DFT results

## Ag4In2SbAsSe8 in Cm
HSE06 results
formation energy from the elements: -0.31 eV per atom